Computed values

* hydroxylated α-cristobalite SiO₂(101) (single silanols, 4.9 OH/nm²), N atom (in C9H23HfN3; bonded to 2 C and Hf; accepting an H bond from O; one of 2 alike) of the adsorbed product of the step O-Hf(NEtMe)3* + H → O-Hf(NEtMe)2(NMeCHMe)* + H2 (earlier: Hf(NEtMe)4 binds at O-H and loses NEtMe as HNEtMe), coverage 0.61 per nm²: r2SCAN+rVV10 (remark: the product may have lower forms) N-C bond length (min) 1.47 Å, d_max(N–C) 1.48 Å, d(N–Hf) 2.11 Å, H-to-acceptor distance in the hydrogen bond received from oxygen 1.70 Å, height above the topmost non-hydrogen atom of the adsorbate-free surface 1.7 Å